a-In-Zn-O (cation ratio In:Zn = 1:5), O atom (bonded to 1 In and 3 Zn; 2.95 Å from the defect) at an O vacancy holding one H (charge -1; as H on metal; the missing O was bonded to 4 Zn; nearest metals Zn at 1.8 Å, Zn at 1.9 Å, Zn at 2.2 Å, Zn at 2.8 Å and Zn at 3.4 Å) by r²SCAN (remark: not checked against measurements; a learned potential made the glass; it may ionize in a larger cell; metals trap two of the electrons, and in HSE06 such forms are almost never as stable as charge +1; without the cell's charged background, about 0.2 eV higher per unit of positive charge; with the core hole its sign may differ) -> O 1s binding energy shift without final-state effects, relative to the O average in the defect-free film -0.13 eV, O 1s BE shift (initial state only, same atom, defective minus pristine) -0.14 eV
β-trisilicon tetranitride, (Al_Si–V_N) defect complex, charge +1, spin 1/2, on the N site with 3 Si at a mean 1.73 Å, about Cs symmetry, nucleus: N with 3 Si at 1.69 to 1.76 Å, 1.69 Å from the atom with the most spin, mean of 2 alike, the lower in isotropic coupling's size of 2 such by r2SCAN on HSE06 geometries (remark: this charge is never the stable one) -> ¹⁴N nuclear quadrupole coupling constant -2.20 MHz, net spin within the atom's Voronoi cell 0.026 electrons